First-principles data

α-alumina [R-3c], point defect N_i, charge +2, spin 1/2, about C1 symmetry, nucleus: Al with 6 O at 1.79 to 2.13 Å, 2.91 Å from the atom with the most spin | PBEsol on HSE06 geometries (remark: a lower, rearranged state exists; the isotropic part lacks core polarization) | a_iso(²⁷Al) 16.9 MHz | axial hyperfine coupling constant b of ²⁷Al with A∥ = a + 2b 1.93 MHz
wurtzite AlN [P63mc], Al on N's site, charge -1, spin 1/2, about Cs symmetry, nucleus: Al with 4 N at 1.86 to 1.90 Å, 4.84 Å from the atom with the most spin, mean of 2 alike | r²SCAN on HSE06 geometries (remark: rough, as it's sensitive to the k-mesh; the isotropic part lacks core polarization) | a_iso(²⁷Al) 13.3 MHz | axial hyperfine coupling constant b of ²⁷Al with A∥ = a + 2b 1.79 MHz